{"formula": "CrVO4-type indium phosphate", "case": "zirconium-for-indium substitution (Zr_In), under the most favorable growth conditions for the defect", "xc": "r2SCAN with HSE06 band edges", "remark": "further charges may be stable", "formation energy ΔEf with the Fermi level at the center of the bandgap [eV]": -0.25}